First-principles data

When a monoclinic Hf2 N4 Ti1 Zr1(010) slab (C2/m) (7.9 Å film) is calculated with r2SCAN, the E_surf is 2.86 J/m^2.
When Sb_Se^× in hexagonal S2 Sb1 Se2 Ta1 (P-6m2) (24-atom cell, from the pure elements) is calculated with PET-OMat-S (machine-learned potential) (remark: doubtful: it includes the strain energy of another functional's geometry), the formation energy is 1.42 eV.
When orthorhombic Al2 Ga2 Sr1 (Imm2) is calculated with PBEsol, the E_form is -0.33 eV atom⁻¹.
We ran GFN1-xTB (tight binding) on Sb_Ge in rhombohedral Ge1 Si3 (R-3) (1 in 8) and found that its density of states N(E) averaged over approximately EF ± 0.4 eV is 0.231 states/eV per atom.
We ran r2SCAN on the (010) facet of orthorhombic Zn2SiO4 (zinc silicate) (Pbam) (14.0 Å film) and found that its ionization potential is 5.79 eV.
When orthorhombic Au5 Cu1 Ni6 (Pmm2) is calculated with LDA, the density of states N(E) averaged over approximately EF ± 0.4 eV is 1.036 states/eV per atom and the max. atomic spin moment ms is 0.285 μ_B.
We ran PBEsol on rhombohedral Al1 Ga1 In1 O6 Sc1 (R3) and found that its D_calc is 5.516 g/cm³, its average nearest-neighbor distance is 1.952 Å, its length of lattice vector a is 5.130 Å, its c is 13.97 Å, its mean Ga–neighbor distance (6 nearest neighbors) is 2.010 Å and its mean Al–neighbor distance (6 nearest neighbors) is 1.937 Å.
When tetragonal Mg1 Sb2 Y2 (P4/mbm) is calculated with PET-MAD-S 1.6 (machine-learned potential), the bulk modulus K is 53 GPa.